organosilicate glass (SiCOH) with 25% of its bridges as Si-CH<sub>2</sub>-Si (Si<sub>32</sub>C<sub>16</sub>O<sub>48</sub>H<sub>32</sub> model), reaction Si-O + HCl → Si-Cl + H-O of one molecule with one Si-O bond, one site picked for a low-lying TS, d(Si–O) = 1.63 Å, ∠Si–O–Si = 134°, attacked Si bound to 2 O + 2 C, leaving O to 2 Si by r2SCAN+rVV10 (remark: the glass is a bond-switching model; the attacked bond doesn't fully break) -> ZPE of the transition state minus that of the free gas and the empty glass 0.11 eV, zero-point energy correction to the reaction energy (relative to the free gas and the empty glass) 0.15 eV
β-Si<sub>3</sub>N<sub>4</sub>(0001) with NH<sub>2</sub> and NH coverages of 6.0 and 6.0 nm⁻², etch step (*N)2(*NH)Si(CH3) + H2O(g) → (*N)2Si(CH3)(OH)···*NH2 (H2O adding across the Si-N back bond (to *NH)), 1.50 nm² slab model by transition-state theory on rev-vdW-DF2//r2SCAN+rVV10 (remark: r2SCAN+rVV10 missed its lab check on barriers) -> log10 of the rate of passage through the TS in s⁻¹ per free site from the gas-phase reactant at 1 Torr and 25 °C -24.9, log10 of the rate of passage through the TS in s⁻¹ per free site from the gas-phase reactant at 1 Torr and 250 °C -13.6, log10 of the rate of passage through the TS in s⁻¹ per free site from the gas-phase reactant at 1 Torr and 600 °C -7.4, decadic logarithm of the barrier-crossing rate constant in s⁻¹ from the adsorbed state at 25 °C -21.1, decadic logarithm of the barrier-crossing rate constant in s⁻¹ from the adsorbed state at 250 °C -6.9, decadic logarithm of the barrier-crossing rate constant in s⁻¹ from the adsorbed state at 600 °C 0.7
electron-induced dipolar dissociation of gaseous ZrCl(OH)<sub>2</sub> into ZrCl(OH)⁺ and OH⁻ by PBE0-D3(BJ)//ωB97X-D3(BJ) (remark: not checked against measurements) -> thermochemical onset at 0 K 10.65 eV
amorphous oxide of In and Zn in the atomic ratio 1:2, In atom (bonded to 5 O; to 6 O without the defect; 2.88 Å from the defect) at an O vacancy holding one H (charge +1; as H on metal; the missing O was bonded to 4 In; nearest metals In at 1.9 Å, In at 2.2 Å, In at 2.5 Å, Zn at 2.9 Å and In at 2.9 Å) by HSE06 on r2SCAN geometries (remark: such values missed their lab check, which had only other elements; a learned potential made the glass) -> C_Q (e²qQ/h) of ¹¹⁵In 243 MHz
bare W(110) surface, MoCl5 adsorbed on a full inhibitor layer of 1-hexyne (bound by BuCCH → C6H9* + ½ H2; 5.4 per nm²), lateral cell area 1.48 nm², under 10 Pa of gas by transition-state theory on rev-vdW-DF2//r2SCAN+rVV10 (remark: not checked against measurements; the adsorbed precursor is ionized, so this holds only at about one per cell; with estimated vibrations) -> log10 of the equilibrium fractional coverage by the intact molecule at 400 °C, ignoring reactions -6.7
reaction Cu(dmap)2* → Cu(dmap)* + dmap* on Al-terminated θ-CuAl2(001) precovered with 1.1 dmap per nm², 1.83 nm² cell, dmap: 1-dimethylamino-2-propoxide by harmonic transition-state theory on r2SCAN+rVV10//rev-vdW-DF2 (remark: the same calculation in rev-vdW-DF2 missed its lab check on clean surfaces' barriers; the surface itself rearranges; may be too fast, as any rise to the separated fragments isn't counted) -> base-10 logarithm of the forward reaction rate constant in s⁻¹ at 200 °C 10.0, base-10 logarithm of the forward reaction rate constant in s⁻¹ at 300 °C 10.4, base-10 logarithm of the forward reaction rate constant in s⁻¹ at 400 °C 10.7, log10 of the reactive sticking coefficient at 300 °C, neglecting site blocking by the layer 0.0
Ni<sub>2</sub>Al<sub>3</sub> (P-3m1, trigonal), nickel–aluminum divacancy by RPBE (remark: the same calculation in r2SCAN missed its lab check on diffusion in compounds) -> effective E<sub>f</sub> of the defect in stoichiometric material at 300 °C 2.77 eV
Bi adatom defect in free-standing monolayer MoS<sub>2</sub> (2H phase) by DFT-HSE06 (remark: such sites, shapes and spins missed their lab check) -> net magnetic moment from spin at q = +1 2 Bohr magnetons, Bi–S bond length to the nearest neighbor (q = +1) 2.59 Å, perpendicular height of the Bi atom above the sheet's outermost atomic plane for q = +1 2.55 Å, Q<sub>B</sub>(Bi) at q = +1 0.68 e, net magnetic moment from spin at q = 0 3 Bohr magnetons, net magnetic moment from spin at q = -1 0.0 Bohr magnetons
decomposition of surface-bound CCHCHCHCC to surface-bound CCCHCHCC and hydrogen adatom on Mo(321) by r2SCAN+rVV10//rev-vdW-DF2 (remark: not checked against measurements) -> ΔE<sub>rxn</sub> (species adsorbed separately) -0.28 eV
scission of AlH(CH<sub>3</sub>)<sub>2</sub>I* into Al(CH<sub>3</sub>)<sub>2</sub>I* and H* on γ-TiAl(110) terminated by Al by optB88-vdW//rev-vdW-DF2 (remark: the same calculation in rev-vdW-DF2 missed its lab check; an adsorbate has partly split; a reactant or product has no intact minimum) -> intrinsic activation energy of the surface step, from the adsorbed reactant 0.01 eV
step in which adsorbed Ta(CH<sub>3</sub>)<sub>3</sub>Cl<sub>2</sub> and adsorbed Al(CH<sub>3</sub>)<sub>2</sub>Cl react to give adsorbed Ta(CH<sub>3</sub>)<sub>3</sub>Cl and adsorbed Al(CH<sub>3</sub>)<sub>2</sub>Cl<sub>2</sub> on Al-terminated Al<sub>3</sub>Ta(110) by harmonic transition-state theory on r2SCAN+rVV10//rev-vdW-DF2 (remark: the same calculation in rev-vdW-DF2 missed its lab check on barriers; only an estimate, as no saddle converged; further bonds break past the saddle) -> log10 k<sub>b</sub> (s⁻¹ per site, unit coverages) at 300 °C -7.3
Ni(CO) adsorbed on Al/Ni-terminated NiAl(110) by rev-vdW-DF2 -> q<sub>Bader</sub>(ads) -0.47 e, work function shift on adsorption at 1 adsorbate per 0.94 nm² 0.19 eV, highest harmonic wavenumber of the adsorbate 2000 cm-1
NbRh (Pmma, orthorhombic), single-crystalline, (010) top surface, in-plane current with I ⟂ [001], specularity parameter p = 0 at all surfaces by PBEsol + a Boltzmann size-effect model (remark: not checked against measurements; its bulk resistivity comes from a calculation that missed its lab check; the lattice has imaginary phonons at 295 K in one or more functionals) -> resistivity of a 5 nm wide square wire at 295 K 71.6 μΩ-cm, resistivity of a 10 nm wide square wire at 295 K 60.1 μΩ-cm, resistivity of a 20 nm wide square wire at 295 K 54.4 μΩ-cm
dissociative electron ionisation of an isolated SeO<sub>3</sub> molecule into SeO<sub>2</sub>⁺, atomic oxygen and 2 outgoing electrons by B2GP-PLYP-D3(BJ)//ωB97X-D3(BJ) (remark: not checked against measurements) -> thermochemical onset at 0 K 13.75 eV
gas-phase reaction MgMe2 + H2O → MgMe(OH) + CH4 by transition-state theory on ωB97M-V//PBE0-D3(BJ) (remark: not checked against measurements; the reactants first form a complex; the barrier from the reactants' complex may be much higher) -> log10 of the pseudo-first-order rate constant in s⁻¹ at 100 Pa of co-reactant and 200 °C 6.9, log10 of the pseudo-first-order rate constant in s⁻¹ at 100 Pa of co-reactant and 300 °C 6.4, log10 of the pseudo-first-order rate constant in s⁻¹ at 100 Pa of co-reactant and 400 °C 6.0
reaction Ir(acac)* + O* → Ir* + CH3C(O)2CHC(CH3)O* on Ir(211), acac: acetylacetonate by rev-vdW-DF2 (remark: this method missed its lab check; the barrier may be too low, as DFT didn't follow the whole path; only an estimate, as no saddle converged) -> activation barrier with respect to the separately adsorbed reactants 1.60 eV
gaseous Ru(allyl)Cl(CO), name: (allyl)(carbonyl)chlororuthenium by binary-encounter-Bethe (BEB) theory on Hartree-Fock orbitals with an ωB97M-V threshold (remark: not checked against measurements; Hartree-Fock's electronic state may differ from DFT's) -> total electron impact ionisation cross-section at 70 eV 17.4 Å², total electron impact ionisation cross-section at 100 eV 17.2 Å², total electron impact ionisation cross-section at 200 eV 14.0 Å², total electron impact ionisation cross-section at 500 eV 8.39 Å², total electron impact ionisation cross-section at 1000 eV 5.13 Å²
SiC (P63mc), P on Si's site at the quadruple Shockley stacking fault (4,4) on (0001), 4H polytype, Zhdanov numbers counted towards the Si face, charge +1 by r2SCAN (VASP) -> Bader charge on P at the site closest to the fault plane 2.1 e, minimum P–C separation for the site nearest the fault plane 1.820 Å, off-center displacement of P at the site closest to the fault plane 0.00 Å, QTAIM charge of P at a site remote from the fault 2.1 e, shortest nearest-neighbour distance d(P–C) at a site remote from the fault 1.817 Å, off-site shift Δr(P) at a site remote from the fault 0.00 Å
nitrogen atom adsorbed on the clean (110) facet of In<sub>0.5</sub>Ga<sub>0.5</sub>As, surface coverage 0.69 /nm² by r2SCAN+rVV10 (remark: the alloy is an ordered stand-in; a bond of the surface opens) -> surface distortion energy 1.89 eV, adsorbate-surface interaction energy relative to the deformed fragments -4.98 eV, non-local van der Waals contribution to the adsorption energy -0.07 eV, ΔZPVE upon adsorption 0.09 eV, highest harmonic vibrational frequency of the adsorbate 724 cm-1
AlAs (F-43m, cubic), [111] tensile deformation with full transverse and shear relaxation by DFT-r2SCAN -> E (small strain) 140 GPa
wet-etch step in which aqueous OH⁻ breaks the Si-H bond of the silicon model cluster SiH(SiH<sub>3</sub>)<sub>2</sub>-H, 2 additional explicit water molecules, 1 M etchant, associative mechanism by ωB97M-V/SMD//B3LYP-D4 (remark: this method missed its lab check; no saddle was found, so a constrained structure stands in for it) -> second-step (Si–H bond scission) transition-state electronic energy relative to the reactants at infinite separation 15.3 kJ/mol
amorphous-phase InGaZnO<sub>4</sub>, O atom (bonded to 1 In, 2 Ga and 1 Zn; 3.36 Å from the defect) at an O vacancy holding one H (charge +1; as H on metal; the missing O was bonded to 1 In, 1 Ga and 2 Zn; nearest metals Ga at 2.0 Å, Zn at 2.2 Å, Zn at 2.4 Å, In at 3.0 Å and Ga at 3.1 Å) by LAK on r2SCAN geometries (remark: such values missed their lab check; a learned potential made the glass; the sign means little, as η is near 1) -> oxygen-17 quadrupolar coupling C_Q 1.82 MHz
CH<sub>2</sub>C on Ru(10-11) by rev-vdW-DF2 -> nearest-neighbour C_ads–Ru_surf distance 2.12 Å, intramolecular C–C bond length of the adsorbed species 1.43 Å, d_C–H of the adsorbed species 1.10 Å
anatase-type TiO<sub>2</sub>, (001) film coherently strained by +0.5% in plane, I41/amd, undistorted anatase frame with a ≤ b, monodomain at 0 K and fixed strain by DFT (LDA) (remark: the same calculation in r2SCAN+rVV10 missed its lab check) -> effective out-of-plane k value over ±1 MV/cm 27.3, out-of-plane polarization change ΔP<sub>⊥</sub> under an applied field of 1 MV/cm 2.33 μC/cm2, out-of-plane energy storage density at 1 MV/cm 1.19 J/cm³
amorphous mixed oxide of indium, gallium and zinc in the atomic proportions 2:1:1, O atom (bonded to 3 In and 1 Zn; 3.40 Å from the defect) at an O vacancy (charge +2; the missing O was bonded to 1 In, 1 Ga and 2 Zn; nearest metals Zn at 1.9 Å, In at 2.4 Å, Zn at 2.8 Å, Ga at 2.8 Å and Ga at 3.6 Å) by LAK on r2SCAN geometries (remark: such values missed their lab check; a learned potential made the glass; includes a lasting rearrangement of the glass) -> oxygen-17 quadrupolar coupling C_Q 2.09 MHz
TiO<sub>2</sub> (anatase, 12 f.u.) with 2 of the Ti sites occupied by Sc and 1 of the O sites vacant, lowest-energy configuration found, zero stress, space group P1, axes of the ideal anatase cell with a ≤ b by PBEsol on r2SCAN+rVV10 geometries (remark: not checked against measurements) -> ⟨Z*<sub>aa</sub>⟩ of Ti 6.13 e, average Ti Born charge Z* parallel to b 5.38 e, mean Z*<sub>cc</sub>(Ti) 5.36 e, ⟨Z*<sub>aa</sub>⟩ of Sc 4.46 e, average Sc Born charge Z* parallel to b 4.24 e, mean Z*<sub>cc</sub>(Sc) 4.23 e
Rh (Fm-3m, cubic), suspended (110)-oriented film, 0.67 nm in thickness,, 5 atomic planes, ordered array of 9.8 N adatoms per nm² on the upper surface by RPBE on rescaled r2SCAN geometries (remark: functionals differ widely on its moments) -> maximum magnetic moment per atomic site 0.00 Bohr magnetons
alpha-quartz SiO<sub>2</sub>(0001) bearing 9.7 geminal silanol groups per square nanometer, C atom (in C12H33N4Zr; bonded to 3 H and C; C-C 1.52 Å; one of 3 alike) of reacted Zr(NEtMe)4 (turned into C12H33N4Zr (with H from the slab, on O)), at a coverage of 0.70/nm² by HSE06 ΔSCF on r2SCAN+rVV10 geometries (remark: its lab check passed, but had no case like this; other products may be lower) -> C 1s core-electron binding energy (CEBE) from the adsorbate-free substrate's vacuum level on a scale anchored to one measured line 290.04 eV
single Al adatom at an Sb-substituted B-type step of Al(111), with every second edge atom replaced by Sb by transition-state theory on RPBE with r2SCAN+rVV10's prefactor (remark: the same calculation in r2SCAN+rVV10 missed its lab check on barriers; the added element's arrangement is assumed; only a scale, as the barrier is under 3 kT) -> on-terrace surface-diffusion hopping rate per path at 25 °C 2.2e+11 s⁻¹, on-terrace surface-diffusion hopping rate per path at 100 °C 3.9e+11 s⁻¹, on-terrace surface-diffusion hopping rate per path at 250 °C 7.3e+11 s⁻¹, on-terrace surface-diffusion hopping rate per path at 400 °C 1e+12 s⁻¹
amorphous mixed oxide of indium, gallium and zinc in the atomic proportions 3:1:1, O atom (bonded to 2 In and 1 Ga at 1.82 to 2.09 Å), quenched sample no. 4, free of defects by LAK on r2SCAN geometries (remark: such values missed their lab check; a learned potential made the glass) -> oxygen-17 quadrupolar coupling C_Q 4.81 MHz
In<sub>2</sub>Se<sub>3</sub> monolayer (α-In<sub>2</sub>Se<sub>3</sub> type), +4% equibiaxial strain, uniform 180° polarization switching, no cell relaxation by DFT (LDA) (remark: not checked against measurements) -> switching barrier 82.84 meV per 5-atom cell
reaction AlH2(Cp)* → AlH(Cp)* + H* on Al-terminated RuAl(100) by r2SCAN+rVV10//rev-vdW-DF2 (remark: the same calculation in rev-vdW-DF2 missed its lab check; the saddle has no imaginary mode on a rigid slab) -> intrinsic activation energy of the surface step, from the adsorbed reactant 1.13 eV, E<sub>a</sub>,app (from the gas-phase reactant) -1.57 eV